Simulation summary

formula, symmetry, system, functional, remark, result
Sn2S3Se, P3m1, "titanium-on-tin substitution (Ti_Sn) (next to 6 S), +1% biaxial strain in the (0001) plane, 1/8 doping", SCAN, -, theoretical widest band gap in the vicinity of the Fermi level 0.303 eV; theoretical energy gap between occupied and unoccupied states 0.303 eV
Nb2Li2N3F3, C2, -, SevenNet-0 (machine-learned potential), -, V/N 12.0 A^3/atom
Sc2H3F3, R32, "sulfur-on-fluorine substitution (S_F), sublattice concentration 1/12", PBE, -, average distance from the impurity site to the 2 nearest atoms 2.183 angstrom; relative change in volume per atom -9.836 %
SrTiO3, R3m, "Fe substituting for Ti, 1 in 7", PBE, -, substitution energy E_sub 6.44 eV
Sc2CSe (11-20) surface, R-3m, 5.3 Å thick film, PBE, -, conduction band minimum below the vacuum level 3.61 eV
AlAs, -, "(11-20)-oriented slab, film thickness ~9 Å", PBEsol, -, workfunction 5.11 eV
InP, -, "(110)-oriented slab, ca. 8 Å thick, outermost phosphorus exchanged for bismuth", PBEsol, -, conduction band minimum below the vacuum level 3.51 eV
In4AlP5, R3m, "(11-20) surface, 6.1 Å film", LDA, doubtful: it includes the strain energy of another functional's geometry, surface energy σ 0.86 J m⁻²
BiCu (11-20) surface, P63/mmc, 8.7 Å thick film, PBEsol, -, density of states within about 0.2 eV of the Fermi energy 0.349 states/eV per atom
BiGaZr2 (010) surface, Amm2, 3.9 Å thick film, PBEsol, -, density of states within about 0.2 eV of the Fermi energy 1.311 states/eV per atom
SnGeTiSiO8, Imm2, "phosphorus-on-oxygen substitution (P_O) (next to 1 Ge, 1 Si and 1 Ti), sublattice concentration 1/24", PBEsol, -, a-axis lattice constant 6.335 angstrom; cell length b 6.570 angstrom; unit cell dimension c 5.996 angstrom; average distance from the impurity site to the 3 nearest atoms 2.277 angstrom; relative change in volume per atom 4.745 %
MgPbSe2 (11-20) surface, R-3m, 8.1 Å thick film, PBEsol, -, conduction band minimum below the vacuum level 3.48 eV